formula & case & method & remark & minimum removal energy over the sites sampled, any ligands coming from the surface [eV] \\
\hline
Cl adsorbed on clean Al(100), coverage 9.4 nm⁻² & removal of one surface atom as AlCl(g), 1.27 nm² cell & RPBE//r²SCAN+rVV10 & not checked against measurements; a rebuilt layer, which a real surface needn't reach; an upper bound & 1.71 \\
clean p(2×2)-reconstructed Si(100) surface with asymmetric (buckled) dimers after uptake of 10.2 Br atoms/nm² & removal of one surface atom as SiBr3(g), 1.18 nm² cell & rev-vdW-DF2//r²SCAN+rVV10 & not checked against measurements; a rebuilt layer, which a real surface needn't reach; an upper bound & 2.37 \\